Computed values

Calculations on amorphous Si76La24 oxide with r2SCAN+rVV10 (remark: a learned potential made the glass) yield a mass density ρm of 3.350 g cm⁻³, an elastic modulus of 64.7 GPa, an average coordination number of the cations of 4.59, a bond length (mean) of 1.919 angstrom and a formation energy relative to the pure elements of -3.16 eV atom⁻¹.
With DFT (r2SCAN), we obtain for amorphous Si95Mg5 oxynitride with 45% N (remark: a learned potential made the glass) a static relative permittivity of 6.28.
With DFT (r2SCAN), we obtain for non-crystalline Co-P-B (10 at.% P and 7 at.% B, balance Co) (remark: a learned potential made the glass) a mass density ρm of 8.316 g cm⁻³, an average CN of 12.2, a bond length (mean) of 2.461 angstrom and a formation energy relative to the pure elements of -0.0118 eV atom⁻¹.
Calculations on amorphous Al43B31Si18Ba8 oxynitride with 34% N with r2SCAN with HSE06's shift (remark: a learned potential made the glass) yield a calculated E_Tauc of 4.96 eV and a refractive index (633 nm) of 1.754.
Calculations on amorphous Si35Ge26S39 with r2SCAN with HSE06's shift (remark: a learned potential made the glass; this method failed a lab check: Tauc gap, between like materials) yield a calculated E_Tauc of 1.24 eV.
Calculations on amorphous Hf86Zr14 oxide with r2SCAN+rVV10 (remark: a learned potential made the glass) yield a mass density ρm of 9.001 g cm⁻³, an elastic modulus of 152 GPa, an average coordination number of the cations of 6.50, a bond length (mean) of 2.110 angstrom and a formation energy relative to the pure elements of -3.73 eV atom⁻¹.
With r2SCAN with HSE06's shift, we obtain for ZTO glass (Sn:Zn = 74:26) (remark: a learned potential made the glass) a refractive index (633 nm) of 2.087.
With DFT (r2SCAN), we obtain for amorphous Al64La21Hf15 oxide (remark: a learned potential made the glass) a static relative permittivity of 13.9.